First-principles data

NaClO4·2H2O (space group P-1, #2) | r2SCAN+rVV10 | formation enthalpy: -0.88 eV atom⁻¹
Ba11Sr3 (space group Immm) | r²SCAN | formation enthalpy: 0.02 eV atom⁻¹
B4Co5La2 (space group Fmmm, #69) | r²SCAN | formation enthalpy: -0.35 eV atom⁻¹
CsAl(SeO4)2 (space group P-3) | r²SCAN | formation enthalpy: -1.51 eV atom⁻¹
Ta2OCl8 (space group C2/m) | r2SCAN+rVV10 | formation enthalpy: -1.77 eV atom⁻¹
MgPtIn (space group P-62m) | r²SCAN | formation enthalpy: -0.65 eV atom⁻¹
AlCo2Ge (space group P4/mmm, #123) | r²SCAN | formation enthalpy: -0.26 eV atom⁻¹
BeSeO3·H2O (space group P212121) | r²SCAN | formation enthalpy: -1.45 eV atom⁻¹
In12PtY4 (space group Im-3m, #229) | r²SCAN | formation enthalpy: -0.54 eV atom⁻¹
FeGeOTe (space group Pbcm, #57) | r2SCAN+rVV10 | formation enthalpy: -0.50 eV atom⁻¹
Ga2O6SiSr (space group C2/c, #15) | r²SCAN | formation enthalpy: -2.62 eV atom⁻¹
GaNi12Sb3 (space group P4/mmm, #123) | r²SCAN | formation enthalpy: -0.14 eV atom⁻¹
Ag2Sc (space group I4/mmm, #139) | r²SCAN | formation enthalpy: -0.29 eV atom⁻¹
Ba2BiGaO6 (space group Fm-3m, #225) | r²SCAN | formation enthalpy: -2.16 eV atom⁻¹
La8Bi3AsTe4 (space group R-3m) | r2SCAN+rVV10 | formation enthalpy: -1.66 eV atom⁻¹
GePdSe (space group P21/c, #14) | r²SCAN | formation enthalpy: -0.43 eV atom⁻¹
Ce5Si3 (space group I4/mcm, #140) | r²SCAN | formation enthalpy: -0.63 eV atom⁻¹
NaTe4Y3 (space group Cmmm, #65) | r2SCAN+rVV10 | formation enthalpy: -1.57 eV atom⁻¹
BiMn2O6 (space group P-31m, #162) | r2SCAN+U | formation enthalpy: -1.65 eV atom⁻¹
Mn2RhI6 (space group C2/m) | r2SCAN+U+rVV10 | formation enthalpy: -0.61 eV atom⁻¹
CsAgMn2Cl6 (space group C2/c) | r2SCAN+U+rVV10 | formation enthalpy: -1.55 eV atom⁻¹
GeIrSr (space group P-6m2, #187) | r²SCAN | formation enthalpy: -0.62 eV atom⁻¹
Mo5Nb6V (space group Immm, #71) | r²SCAN | formation enthalpy: -0.11 eV atom⁻¹
Rb2BaFeO4 (space group I-4) | r2SCAN+U | formation enthalpy: -1.87 eV atom⁻¹